| compound | symmetry | functional | result |
|---|---|---|---|
| SrAuCrTe3 | P2_1/m, No. 11 | r2SCAN+rVV10 | electrons per atom (filled shells, Au 5d) 9.8; band centre from the Fermi level (filled shells, Au 5d) -4.74 eV; electrons per atom (filled shells, Cr 3d) 4.8; band centre from the Fermi level (filled shells, Cr 3d) -2.80 eV; electrons per atom (filled shells, Te 5s) 1.8; band centre from the Fermi level (filled shells, Te 5s) -11.75 eV |
| barium vanadium trisulfide | Pnma, No. 62 | r²SCAN | electrons per atom (filled shells, Ba 5p) 6.0; band centre from the valence band top (filled shells, Ba 5p) -13.02 eV; electrons per atom (filled shells, V 3d) 3.7; band centre from the valence band top (filled shells, V 3d) -2.50 eV; electrons per atom (filled shells, S 3p) 4.8; band centre from the valence band top (filled shells, S 3p) -2.77 eV |
| CmCrPo2O | C2/m, No. 12 | r²SCAN | electrons per atom (filled shells, Cm 6d) 1.4; band centre from the Fermi level (filled shells, Cm 6d) -3.92 eV; electrons per atom (filled shells, Cm 5f) 7.2; band centre from the Fermi level (filled shells, Cm 5f) -3.54 eV; electrons per atom (filled shells, Cr 3d) 4.7; band centre from the Fermi level (filled shells, Cr 3d) -2.11 eV |
| La4CoZn | F-43m, No. 216 | r²SCAN | electrons per atom (filled shells, Zn 3d) 10; band centre from the Fermi level (filled shells, Zn 3d) -6.95 eV |
| HfRhSn | P-62c, No. 190 | r²SCAN | electrons per atom (filled shells, Hf 5d) 2.9; band centre from the Fermi level (filled shells, Hf 5d) -2.70 eV; electrons per atom (filled shells, Rh 4d) 8.4; band centre from the Fermi level (filled shells, Rh 4d) -3.03 eV; electrons per atom (filled shells, Sn 5s) 1.3; band centre from the Fermi level (filled shells, Sn 5s) -8.50 eV |
| TaMn4Ir | F-43m, No. 216 | r²SCAN | electrons per atom (filled shells, Ta 5d) 4.1; band centre from the Fermi level (filled shells, Ta 5d) -2.56 eV; electrons per atom (filled shells, Mn 3d) 5.8; band centre from the Fermi level (filled shells, Mn 3d) -2.58 eV; electrons per atom (filled shells, Ir 5d) 8.0; band centre from the Fermi level (filled shells, Ir 5d) -3.11 eV |
| In3Ga4Ge2 | P-62m, No. 189 | r²SCAN | electrons per atom (filled shells, Ga 4p) 1.8; band centre from the Fermi level (filled shells, Ga 4p) -4.20 eV; electrons per atom (filled shells, Ge 4s) 1.5; band centre from the Fermi level (filled shells, Ge 4s) -7.97 eV; electrons per atom (filled shells, Ge 4p) 2.7; band centre from the Fermi level (filled shells, Ge 4p) -3.43 eV |
| VRu3Ga2 | P4/mmm | r²SCAN | electrons per atom (filled shells, V 3d) 3.7; band centre from the Fermi level (filled shells, V 3d) -2.90 eV; electrons per atom (filled shells, Ru 4d) 7.4; band centre from the Fermi level (filled shells, Ru 4d) -2.60 eV; electrons per atom (filled shells, Ga 4s) 1.0; band centre from the Fermi level (filled shells, Ga 4s) -7.60 eV |
| Ba3Sr3Ca | C2/m, No. 12 | r²SCAN | electrons per atom (filled shells, Ba 5p) 6.0; band centre from the Fermi level (filled shells, Ba 5p) -14.78 eV |
| Na2MoO2F4·H2O | P2_12_12_1, No. 19 | r2SCAN+rVV10 | electrons per atom (filled shells, F 2p) 5.6; band centre from the valence band top (filled shells, F 2p) -2.58 eV |
| TaPtAl | I4mm, No. 107 | r²SCAN | electrons per atom (filled shells, Ta 5d) 4.1; band centre from the Fermi level (filled shells, Ta 5d) -2.69 eV; electrons per atom (filled shells, Pt 5d) 9.0; band centre from the Fermi level (filled shells, Pt 5d) -4.61 eV; electrons per atom (filled shells, Al 3p) 2.3; band centre from the Fermi level (filled shells, Al 3p) -4.61 eV |
| BaBi2Nb2O9 | Cmc21 | r²SCAN | electrons per atom (filled shells, Ba 5p) 5.9; band centre from the valence band top (filled shells, Ba 5p) -9.97 eV; electrons per atom (filled shells, Bi 6s) 1.7; band centre from the valence band top (filled shells, Bi 6s) -7.87 eV; electrons per atom (filled shells, Bi 6p) 1.3; band centre from the valence band top (filled shells, Bi 6p) -3.09 eV |
| Co2CrGa | P4/mmm, No. 123 | r²SCAN | electrons per atom (filled shells, Ga 4p) 2.5; band centre from the Fermi level (filled shells, Ga 4p) -4.20 eV |
| Co7Ir3 | C2/m, No. 12 | r²SCAN | electrons per atom (filled shells, Co 3d) 7.7; band centre from the Fermi level (filled shells, Co 3d) -2.99 eV; electrons per atom (filled shells, Ir 5d) 8.1; band centre from the Fermi level (filled shells, Ir 5d) -3.50 eV |
| Sc4PdSnO | Cmcm | r²SCAN | electrons per atom (filled shells, Sc 3d) 1.8; band centre from the Fermi level (filled shells, Sc 3d) -1.98 eV; electrons per atom (filled shells, Pd 4d) 9.3; band centre from the Fermi level (filled shells, Pd 4d) -3.34 eV; electrons per atom (filled shells, Sn 5s) 1.4; band centre from the Fermi level (filled shells, Sn 5s) -7.95 eV |
| TaFeNiRu | Pmmm | r²SCAN | electrons per atom (filled shells, Ru 4d) 7.4; band centre from the Fermi level (filled shells, Ru 4d) -2.86 eV |